First-principles data

We ran HSE06 on AlB4O6N (F-43m) and found that its calculated least direct gap is 8.90 eV.
We ran r2SCAN+U on FeInHf2O6 (P-1) and found that its net moment is 0.00 μB/atom.
When Mn2VF6 (P-31m) is calculated with r2SCAN+U, the largest atomic moment is 4.27 μB, the magnetisation is 0.72 T and the lead of parallel spins over the best other order is -8 meV per magnetic atom.
We ran r2SCAN+rVV10 on Al3LaTe6 (I222) and found that its energy of formation is -0.85 eV/atom.
We ran HSE06 on CdSrCs2I6 (R3) and found that its calculated least direct gap is 3.66 eV.
When AgSbTe (Pnma) (start: HSE06) is calculated with G0W0 from HSE06 with spin-orbit coupling, the margin of the class by G0W0 is 0.05 eV and the inversion energy by G0W0 (negative if inverted) is -0.05 eV.
When MgC2 (P6/mmm) is calculated with r²SCAN, the energy of formation is 0.55 eV/atom. In experiments on MgC2 (P42/mnm), the formation enthalpy is 0.304 eV/atom (298 K).
We ran HSE06 on Cr2AgNa2O8 (P-1) and found that its volume is 15.4 Å³/atom.